Simulation summary

We ran HSE06 ΔSCF on r²SCAN+rVV10 geometries on a surface O atom (bonded to O and 3 Hf; 4.7 Å below the adsorbate-free surface's top heavy atom; one of 2 alike) beside reacted ClF3 (split into ClF2 (on Hf) and F (on Hf)) on amorphous HfO₂ bearing 6.7 fluorine atoms per square nanometer (adsorbed at a surface density of 0.84 × 10¹⁴ per cm²) (remark: its lab check passed, but had no case like this; one small patch, and a learned potential made the glass; the surface is metastable, as it has a lower form; other products may be lower; less sure, as electrons probably drifted into a level that the hole pulls down) and found that its binding energy Eb of the oxygen 1s level with respect to the vacuum level of the surface without adsorbates (calibrated to one measured line) is 538.24 eV and its EB(O 1s) − EB(substrate O 1s) is 2.61 eV.
We ran DFT (r2SCAN) on an O vacancy (charge +1; the missing O was bonded to 3 Ga and 1 Zn; nearest metals Ga at 1.7 Å, Ga at 1.9 Å, Ga at 2.3 Å, Zn at 2.4 Å and Ga at 3.1 Å) in amorphous GaZnO_x (Ga/Zn = 1/2) (remark: not checked against measurements; a learned potential made the glass; this form is never the stable one in HSE06) and found that its rms width of the whole ESR spectrum from In, Ga and H hyperfine coupling is 35.7 mT, its standard deviation σ of the entire In, Ga and H hyperfine pattern in ESR after removing the nucleus with the largest contribution is 16.2 mT and its participation ratio P of the spin distribution (~160-atom cell, whole cell = 1) is 0.072.
We ran hybrid DFT (HSE06) on Co on Mo's site beside O on S's site in free-standing monolayer 2H-MoS₂ (remark: a hybrid suits the metal reservoir poorly; a lower bound, as the guest's own compounds aren't counted; not checked against measurements) and found that its Mo-rich formation energy of the neutral defect, with Co and O chemical potentials set by hcp Co and gaseous O₂ is 1.76 eV and its S-rich formation energy of the neutral defect, with Co and O chemical potentials set by hcp Co and gaseous O₂ is 0.30 eV.
We ran r²SCAN+rVV10//rev-vdW-DF2 on the dissociation of adsorbed CH₃CH₂I into C₂H₅* and I* on Ru(0001) carrying 0.6 p-cymene per nm² (1.59 nm² cell, cymene: p-cymene) (remark: the same calculation in rev-vdW-DF2 missed its lab check on clean surfaces' barriers; any barrier to entering the layer is left out) and found that its saddle-point energy with respect to the gaseous reactant is -1.11 eV.
When the Fe_Ga defect in ordered Ga₀.₇₅Al₀.₂₅P [No. 215] (ordered alloy, under the most favorable growth conditions for the defect, Δμ_Fe = -0.09 eV and Δμ_Ga = -0.25 eV relative to the elemental phases) is calculated with r²SCAN with HSE06 band edges (remark: not converged with the cell's size; not checked against measurements), the formation energy at the VBM for charge state +1 is 1.71 eV.
When the reaction Si-O-H* + LaCp3 → Si-O-La(C5H5)2* + CpH (next cycle's ligand exchange; following O-H* + SiCl4 → O-SiCl3* + HCl and then O-SiCl3* + H2O → O-SiCl2(OH)* + HCl and then O-SiCl2(OH)* + H2O → O-SiCl(OH)2* + HCl and then O-SiCl(OH)2* + H2O → O-Si(OH)3* + HCl; the grafted Si is bonded to one O of the surface) on α-cristobalite SiO2(101) with 4.9 single silanols per nm² (1.63 nm² cell) is calculated with HSE06-D3(BJ)//r²SCAN+rVV10 (remark: r2SCAN+rVV10 missed its lab check on barriers; the path ends above the lowest product, and the step's own rise may be far lower), the overall activation energy (maximum energy increase from any state to any later state, including desorption) is 1.00 eV.
When α-Ga₂O₃ (R-3c) with Ce at 3.12% of the Ga positions and a dopant density of 1.3 × 10²¹ /cm³ (neutral dopants arranged periodically, fixed undoped r2SCAN cell, without spin-orbit interaction) is calculated with LAK on r²SCAN geometries (remark: not checked against measurements; dopant states pin the Fermi level, so the carrier count is an estimate), the host-core-aligned shift of the conduction band minimum (CBM) with doping is 0.133 eV, the fraction of spectral weight preserved at the conduction band edge is 91 %, the Ce character of the CBM is 1.2 % and the minority-minus-majority spin splitting of the conduction band minimum (CBM) is 0.007 eV.
We ran hybrid DFT (HSE06) on the (Ta_Hf–Al_Zr) defect complex in ordered Hf₀.₅Zr₀.₅O₂ [No. 7] (ordered alloy, lowest-energy configuration for each charge state) (remark: the supercell may bias an open shell's anisotropy; its two charges lie on unlike sites or axes; a charge isn't stable at this strain; not checked against measurements) and found that its thermodynamic transition level ε(-1/-2) relative to the valence band maximum under +2% biaxial strain in the (001) plane is 4.902 eV.
When subsurface interstitial O under the Si-terminated ZrSi2(021) surface (axes c < a < b, the most weakly bound atom of an adsorbed layer of 4.9 O atoms/nm² (3 per cell), with the others left on the surface, most stable site up to 2.58 Å deep) is calculated with BEEF-vdW on rescaled rev-vdW-DF2 geometries (remark: the same calculation in rev-vdW-DF2 missed its lab check on pure metals), the ΔE vs. O(ads) is 1.17 eV.
We ran ωB97M-V/SMD//B3LYP-D4 on the wet-etch step in which HCl in water breaks the Ga-O bond of the Ga₂O₃ cluster model GaF₂(H₂O)-OGa(OH)₂(H₂O) (route starting with metal binding of the new group, in 1 M pre-associated etchant with 3 extra explicit solvent waters) (remark: this method missed its lab check; includes the metal's uptake of water; the metal may hold too few waters; forms with a further bridge, which can be much lower, were left out) and found that its G(reactant complex) − G(separated reactants) at 25 °C is -59.4 kJ mol⁻¹, its free energy of the Ga–Cl bond-forming transition state TS1 relative to the isolated reactants at 25 °C is -23.3 kJ mol⁻¹, its ΔG of the intermediate vs. separated reactants (bond intact, new ligand other than H2O on the metal, 25 °C) is -64.5 kJ mol⁻¹ and its ΔG_TS2 relative to the free reactants (Ga-O breaking, T = 25 °C) is -30.7 kJ mol⁻¹.
We ran LAK on r²SCAN geometries on an In atom (bonded to 6 O; 3.77 Å from the defect) at an O vacancy with one H 4.0 Å away (charge -1; as H on metal; the missing O was bonded to 1 In, 1 Ga and 1 Zn; the metals nearest to the vacant site are Ga at 1.4 Å, In at 1.7 Å, Zn at 2.2 Å, Zn at 3.3 Å and In at 3.5 Å) in amorphous InGaZnO₄ (remark: such values missed their lab check, which had only other elements; a learned potential made the glass; metals trap two of the electrons, and in HSE06 such forms are almost never as stable as charge +1) and found that its ¹¹⁵In NQCC (C_Q) is -260 MHz.
When the reaction Cu(Me-amd)* → Cu(CH3NC(CH3)NCH2)* + H* on Al-terminated θ-CuAl2(001) precovered with 2.2 Me-amd per nm² (1.83 nm² cell, Me-amd: N,N'-dimethylacetamidinate) is calculated with harmonic transition-state theory on RPBE//rev-vdW-DF2 (remark: the surface itself rearranges; it may split as it lands; the layer has a lower arrangement that the search missed; the layer rearranges into a higher form than its reference, and a lower one may exist; may be too fast, as any rise to the separated fragments isn't counted), the log10 of the forward rate constant in s⁻¹ at 200 °C is -1.7, the log10 of the forward rate constant in s⁻¹ at 300 °C is 0.9 and the log10 of the forward rate constant in s⁻¹ at 400 °C is 2.7.